Calculations on Nb4PdTa3 in Pmmm, no. 47 with r2SCAN yield an absorption cross section per unit volume of a small sphere in water from 400 to 700 nm of 14 μm²/μm³ and an absorption cross section per unit volume of a small sphere in water from 700 to 1350 nm of 3.4 μm²/μm³.
Calculations on Fe2Pd3Rh in Cmmm, no. 65 with r2SCAN yield an absorption cross section per unit volume of a small sphere in water from 400 to 700 nm of 12 μm²/μm³ and an absorption cross section per unit volume of a small sphere in water from 700 to 1350 nm of 3.6 μm²/μm³.
Calculations on Ba2IrNi2 in R-3m, no. 166 with r²SCAN+rVV10 yield an absorption cross section per unit volume of a small sphere in water from 400 to 700 nm of 19 μm²/μm³ and an absorption cross section per unit volume of a small sphere in water from 700 to 1350 nm of 7.0 μm²/μm³.
With r2SCAN, we obtain for H4N2Yb in I41/amd, no. 141 an absorption cross section per unit volume of a small sphere in water from 400 to 700 nm of 12 μm²/μm³ and an absorption cross section per unit volume of a small sphere in water from 700 to 1350 nm of 6.9 μm²/μm³.